Simulation summary

a-InGaZnO4 (cooling rate 3 K/ps), O atom (neighbours Ga at 1.86 Å (which has 5 O), Zn at 1.88 Å (5 O), In at 2.10 Å (6 O), Zn at 2.15 Å (5 O)), defect-free quenched configuration #3, spectral broadening 1 eV, measured ZnO peak used as the energy calibration standard by LAK with a full core hole on r²SCAN geometries (remark: not checked against measurements; a learned potential made the glass) → X-ray absorption cross-section σ at O K-edge peak 1 of 3 0.85 Mb, O K-edge absorption cross section at the 2nd of 3 peaks 0.78 Mb, maximum cross-section of the 3rd of 3 peaks in the O K-edge absorption spectrum 0.94 Mb
non-crystalline In–Ga–Zn oxide with [In]:[Ga]:[Zn] = 1:1:2, O atom (of a hydroxyl; neighbours Ga at 1.95 Å (which has 4 O), Zn at 2.01 Å (4 O), In at 2.35 Å (5 O); H at 0.981 Å; 0.98 Å from the defect) at interstitial H (charge +1; as a hydroxyl; nearest metals Ga at 2.5 Å, Zn at 2.6 Å, Zn at 2.6 Å, Ga at 2.7 Å and In at 2.7 Å), broadening = 1 eV, energy calibrated to expt. ZnO peak by LAK with a full core hole on r²SCAN geometries (remark: not checked against measurements; a learned potential made the glass) → X-ray absorption cross-section σ at O K-edge peak 1 of 2 1.23 Mb, O K-edge absorption cross section at the 2nd of 2 peaks 1.46 Mb
amorphous In-Ga-Zn oxide (In:Ga:Zn = 4:1:1), O atom (neighbours Ga at 1.80 Å (which has 4 O), In at 2.13 Å (6 O), In at 2.14 Å (6 O)), defect-free, quenched sample 4, 1 eV broadening, energy scale calibrated to ZnO's measured peak by r²SCAN with a full core hole (remark: not checked against measurements; a learned potential made the glass) → X-ray absorption cross-section σ at O K-edge peak 1 of 2 1.22 Mb, O K-edge absorption cross section at the 2nd of 2 peaks 0.95 Mb
amorphous In-Ga-Zn oxide (In:Ga:Zn = 3:1:1), O atom (neighbours Ga at 1.88 Å (which has 4 O), Zn at 2.17 Å (4 O), In at 2.20 Å (6 O), In at 2.23 Å (5 O); 2.69 Å from the defect) at an O vacancy (charge +2; the missing O was bonded to 3 In and 1 Ga; nearest metals Ga at 2.1 Å, In at 2.5 Å, In at 2.5 Å, In at 2.7 Å and In at 3.3 Å), 1 eV broadening, energy scale calibrated to ZnO's measured peak by r²SCAN with a full core hole (remark: not checked against measurements; a learned potential made the glass) → X-ray absorption cross-section σ at O K-edge peak 1 of 3 1.00 Mb, O K-edge absorption cross section at the 2nd of 3 peaks 0.80 Mb, maximum cross-section of the 3rd of 3 peaks in the O K-edge absorption spectrum 0.40 Mb
non-crystalline In–Ga–Zn oxide with [In]:[Ga]:[Zn] = 1:2:1, O atom (neighbours Ga at 1.83 Å (which has 4 O), Zn at 1.95 Å (4 O), In at 2.21 Å (6 O), Zn at 2.26 Å (4 O); 2.95 Å from the defect) at an O vacancy (charge 0; the missing O was bonded to 1 In, 1 Ga and 1 Zn; nearest metals Ga at 1.6 Å, Zn at 1.8 Å, In at 2.0 Å, Zn at 3.4 Å and Ga at 3.5 Å), broadening = 1 eV, energy calibrated to expt. ZnO peak by r²SCAN with a full core hole (remark: not checked against measurements; a learned potential made the glass) → X-ray absorption cross-section σ at O K-edge peak 1 of 4 0.90 Mb, O K-edge absorption cross section at the 2nd of 4 peaks 0.79 Mb, maximum cross-section of the 3rd of 4 peaks in the O K-edge absorption spectrum 0.86 Mb, cross section at the 4th of 4 maxima in the O K-edge XANES 0.92 Mb
amorphous Ga2O3, O atom (neighbours Ga at 1.83 Å (which has 4 O), Ga at 1.92 Å (5 O), Ga at 1.99 Å (3 O); 3.23 Å from the defect) at an O vacancy (charge 0; the missing O was bonded to 3 Ga; nearest metals Ga at 1.6 Å, Ga at 1.6 Å, Ga at 3.0 Å, Ga at 3.1 Å and Ga at 3.8 Å), 1 eV broadening, energy scale calibrated to ZnO's measured peak by r²SCAN with half a core hole (remark: not checked against measurements; a learned potential made the glass) → X-ray absorption cross-section σ at O K-edge peak 1 of 2 1.45 Mb, O K-edge absorption cross section at the 2nd of 2 peaks 0.53 Mb
amorphous In-Ga oxide (In:Ga = 1:1), O atom (of a hydroxyl; neighbours Ga at 1.94 Å (which has 5 O), In at 2.18 Å (6 O), In at 2.54 Å (6 O); H at 1.022 Å; 1.02 Å from the defect) at interstitial H (charge +1; as a hydroxyl; nearest metals Ga at 2.4 Å, Ga at 2.5 Å, In at 2.5 Å, In at 2.6 Å and Ga at 3.1 Å), 1 eV broadening, energy scale calibrated to ZnO's measured peak by LAK with a full core hole on r²SCAN geometries (remark: not checked against measurements; a learned potential made the glass) → X-ray absorption cross-section σ at O K-edge peak 1 of 2 0.94 Mb, O K-edge absorption cross section at the 2nd of 2 peaks 1.20 Mb
non-crystalline In–Ga–Zn oxide with [In]:[Ga]:[Zn] = 4:2:3, O atom (neighbours Zn at 1.86 Å (which has 4 O), Zn at 1.94 Å (4 O), In at 2.06 Å (4 O)), defect-free quenched configuration #3, spectral broadening 1 eV, measured ZnO peak used as the energy calibration standard by r²SCAN with a full core hole (remark: not checked against measurements; a learned potential made the glass) → X-ray absorption cross-section σ at O K-edge peak 1 of 3 0.81 Mb, O K-edge absorption cross section at the 2nd of 3 peaks 1.17 Mb, maximum cross-section of the 3rd of 3 peaks in the O K-edge absorption spectrum 0.44 Mb
amorphous In-Ga-Zn oxide (In:Ga:Zn = 5:1:3), O atom (neighbours Zn at 1.86 Å (which has 4 O), In at 2.12 Å (5 O), In at 2.20 Å (6 O), Zn at 2.28 Å (5 O)), defect-free, quenched sample 1, 1 eV broadening, energy scale calibrated to ZnO's measured peak by r²SCAN with half a core hole (remark: not checked against measurements; a learned potential made the glass) → X-ray absorption cross-section σ at O K-edge peak 1 of 3 1.21 Mb, O K-edge absorption cross section at the 2nd of 3 peaks 0.86 Mb, maximum cross-section of the 3rd of 3 peaks in the O K-edge absorption spectrum 0.44 Mb
In-Zn-O in the amorphous phase (In:Zn at. ratio 1:3), O atom (neighbours Zn at 1.94 Å (which has 4 O), Zn at 1.98 Å (4 O), Zn at 1.99 Å (5 O), Zn at 2.15 Å (4 O); 3.55 Å from the defect) at an O vacancy (charge 0; the missing O was bonded to 4 Zn; nearest metals Zn at 1.5 Å, Zn at 1.9 Å, Zn at 2.2 Å, Zn at 2.3 Å and Zn at 3.3 Å), broadening = 1 eV, energy calibrated to expt. ZnO peak by r²SCAN with a full core hole (remark: not checked against measurements; a learned potential made the glass; includes a lasting rearrangement of the glass) → X-ray absorption cross-section σ at O K-edge peak 1 of 3 1.15 Mb, O K-edge absorption cross section at the 2nd of 3 peaks 0.79 Mb, maximum cross-section of the 3rd of 3 peaks in the O K-edge absorption spectrum 0.40 Mb
In-Zn-O in the amorphous phase (In:Zn at. ratio 1:1), O atom (neighbours Zn at 1.96 Å (which has 4 O), In at 2.08 Å (6 O), In at 2.17 Å (5 O), Zn at 2.31 Å (5 O); 2.68 Å from the defect) at an O vacancy (charge 0; the missing O was bonded to 2 In and 1 Zn; nearest metals In at 1.7 Å, Zn at 1.7 Å, In at 1.8 Å, Zn at 3.4 Å and Zn at 3.5 Å), broadening = 1 eV, energy calibrated to expt. ZnO peak by r²SCAN with a full core hole (remark: not checked against measurements; a learned potential made the glass) → X-ray absorption cross-section σ at O K-edge peak 1 of 4 0.82 Mb, O K-edge absorption cross section at the 2nd of 4 peaks 0.72 Mb, maximum cross-section of the 3rd of 4 peaks in the O K-edge absorption spectrum 0.76 Mb, cross section at the 4th of 4 maxima in the O K-edge XANES 0.44 Mb
non-crystalline In–Ga–Zn oxide with [In]:[Ga]:[Zn] = 1:3:2, O atom (neighbours Zn at 1.95 Å (which has 4 O), Zn at 2.04 Å (4 O), In at 2.10 Å (5 O), In at 2.14 Å (6 O)), defect-free quenched configuration #2, spectral broadening 1 eV, measured ZnO peak used as the energy calibration standard by r²SCAN with half a core hole (remark: not checked against measurements; a learned potential made the glass) → X-ray absorption cross-section σ at O K-edge peak 1 of 3 0.95 Mb, O K-edge absorption cross section at the 2nd of 3 peaks 1.02 Mb, maximum cross-section of the 3rd of 3 peaks in the O K-edge absorption spectrum 0.95 Mb
non-crystalline In–Ga–Zn oxide with [In]:[Ga]:[Zn] = 10:1:1, O atom (neighbours In at 2.06 Å (which has 5 O), In at 2.08 Å (6 O), In at 2.18 Å (5 O)), defect-free quenched configuration #3, spectral broadening 1 eV, measured ZnO peak used as the energy calibration standard by r²SCAN with half a core hole (remark: not checked against measurements; a learned potential made the glass) → X-ray absorption cross-section σ at O K-edge peak 1 of 4 1.05 Mb, O K-edge absorption cross section at the 2nd of 4 peaks 0.94 Mb, maximum cross-section of the 3rd of 4 peaks in the O K-edge absorption spectrum 0.50 Mb, cross section at the 4th of 4 maxima in the O K-edge XANES 0.50 Mb
amorphous In2O3, O atom (of a hydroxyl; neighbours In at 2.27 Å (which has 6 O), In at 2.33 Å (6 O); H at 0.978 Å; 0.98 Å from the defect) at interstitial H (charge +1; as a hydroxyl; nearest metals In at 2.6 Å, In at 2.8 Å, In at 2.9 Å, In at 3.2 Å and In at 3.3 Å), 1 eV broadening, energy scale calibrated to ZnO's measured peak by LAK with a full core hole on r²SCAN geometries (remark: not checked against measurements; a learned potential made the glass) → X-ray absorption cross-section σ at O K-edge peak 1 of 2 1.57 Mb, O K-edge absorption cross section at the 2nd of 2 peaks 0.89 Mb
non-crystalline In–Ga–Zn oxide with [In]:[Ga]:[Zn] = 1:1:4, O atom (neighbours Zn at 1.87 Å (which has 4 O), Zn at 1.89 Å (4 O), Zn at 1.89 Å (5 O); 1.98 Å from the defect) at an O vacancy (charge +2; the missing O was bonded to 1 Ga and 3 Zn; nearest metals Zn at 1.8 Å, Zn at 2.3 Å, Zn at 2.3 Å, Ga at 2.3 Å and Ga at 3.2 Å), broadening = 1 eV, energy calibrated to expt. ZnO peak by LAK with a full core hole on r²SCAN geometries (remark: not checked against measurements; a learned potential made the glass; includes a lasting rearrangement of the glass) → X-ray absorption cross-section σ at O K-edge peak 1 of 3 0.92 Mb, O K-edge absorption cross section at the 2nd of 3 peaks 0.45 Mb, maximum cross-section of the 3rd of 3 peaks in the O K-edge absorption spectrum 0.35 Mb
amorphous In-Ga-Zn oxide (In:Ga:Zn = 5:1:6), O atom (neighbours Zn at 2.00 Å (which has 4 O), In at 2.04 Å (4 O), Zn at 2.05 Å (4 O)), defect-free, quenched sample 4, 1 eV broadening, energy scale calibrated to ZnO's measured peak by LAK with a full core hole on r²SCAN geometries (remark: not checked against measurements; a learned potential made the glass) → X-ray absorption cross-section σ at O K-edge peak 1 of 2 1.03 Mb, O K-edge absorption cross section at the 2nd of 2 peaks 0.44 Mb
non-crystalline In–Ga–Zn oxide with [In]:[Ga]:[Zn] = 1:3:6, O atom (neighbours Zn at 1.90 Å (which has 4 O), Zn at 1.92 Å (4 O), Zn at 2.14 Å (4 O), In at 2.15 Å (5 O)), defect-free quenched configuration #4, spectral broadening 1 eV, measured ZnO peak used as the energy calibration standard by r²SCAN with half a core hole (remark: not checked against measurements; a learned potential made the glass) → X-ray absorption cross-section σ at O K-edge peak 1 of 3 1.01 Mb, O K-edge absorption cross section at the 2nd of 3 peaks 1.30 Mb, maximum cross-section of the 3rd of 3 peaks in the O K-edge absorption spectrum 0.48 Mb
amorphous In-Ga-Zn oxide (In:Ga:Zn = 3:1:2), O atom (neighbours Zn at 2.01 Å (which has 4 O), In at 2.14 Å (5 O), In at 2.21 Å (6 O), In at 2.23 Å (5 O)), defect-free, quenched sample 4, 1 eV broadening, energy scale calibrated to ZnO's measured peak by LAK with a full core hole on r²SCAN geometries (remark: not checked against measurements; a learned potential made the glass) → X-ray absorption cross-section σ at O K-edge peak 1 of 3 0.87 Mb, O K-edge absorption cross section at the 2nd of 3 peaks 0.70 Mb, maximum cross-section of the 3rd of 3 peaks in the O K-edge absorption spectrum 0.55 Mb